compound; space group; system; method; E_strained − E_unstrained [meV/atom]; uniaxial stress (+ tensile, − compressive) [GPa]
Cs2KRbCa4Sb4; I4mm; [100] axis strained uniaxially by -1%; vdW-DF-cx; 0.416; -0.330